First-principles data

Within transition-state theory on optB88-vdW//r²SCAN+rVV10 (no better than guessing on published processes), the initial uptake of dichlorobis(cyclopentadienyl)hafnium with no inhibitor on bare cubic TaN(100), distorted versus amorphous SiO2 with 4.1 OH per nm² (precursor at 10 Pa) (remark: r2SCAN+rVV10 missed its lab check on sticking probabilities; first steps on ideal surfaces, not a film's selectivity; one patch of a glass that a learned potential made; the reference surface relaxed to a lower form; the slab has a lower form; this approach missed its lab check on selectivity; uptake on SiO2 may be too low; uptake on TaN(100) may be too high) is found to have a decades of uptake selectivity, TaN(100) over SiO₂, at 250 °C of 2.2 and a decades of uptake selectivity, TaN(100) over SiO₂, at 350 °C of 3.0.